SrCo2In2 (space group No. 139); GGA-PBEsol (remark: doubtful: the cell is unstable against strain in DFT); elastic stiffness coefficient c11 106.5 GPa; elastic stiffness coefficient c12 47.68 GPa; elastic stiffness coefficient c13 57.62 GPa; elastic stiffness coefficient c33 91.32 GPa; elastic stiffness coefficient c44 -52.38 GPa